Task: estimate the r²SCAN+rVV10 result for an MFM capacitor at V = 0 (film: Pca21 Hf₀.₅Zr₀.₅O₂ (001), both electrodes: TiN (111) with Ti termination) (8 cation planes thick, ordered alloy, rock-salt TiN strained to fit the film, abrupt single-domain model, polarization counted from cubic fluorite, with Sc in place of all the outermost cations and 1/2 O removed for each outermost cation at its top interface, polarized toward the top interface, at the interface that the polarization points away from) (remark: not checked against measurements; the film became distorted at an interface).
Answer: N_contacts/A for O(film)–Ti(electrode) 22.7 per nm², minimum O(film)–Ti(electrode) interatomic distance d_min 2.08 angstrom, mean interfacial bond length between film O and electrode Ti 2.16 angstrom, N_contacts/A for Zr(film)–Ti(electrode) 13.9 per nm², minimum Zr(film)–Ti(electrode) interatomic distance d_min 2.90 angstrom and mean interfacial bond length between film Zr and electrode Ti 3.46 angstrom

Q: What does r²SCAN+rVV10 give for a shorted capacitor of tetragonal (P4mm) PbZr0.5Ti0.5O3 (001) between TiC(001) electrodes (16 cation planes thick, ending in (Zr,Ti)O2 below and PbO above, ordered alloy, rock-salt TiC strained to fit the film, abrupt single-domain model, polarized toward the top interface, at the interface that the polarization points toward) (remark: not checked against measurements; the electrode is strained by up to 7.7%)?
A: The N_contacts/A for O(film)–Ti(electrode) is 3.1 per nm², the minimum O(film)–Ti(electrode) interatomic distance d_min is 2.05 angstrom, the mean interfacial bond length between film O and electrode Ti is 2.05 angstrom, the N_contacts/A for Pb(film)–C(electrode) is 6.3 per nm², the minimum Pb(film)–C(electrode) interatomic distance d_min is 2.65 angstrom and the mean interfacial bond length between film Pb and electrode C is 2.65 angstrom.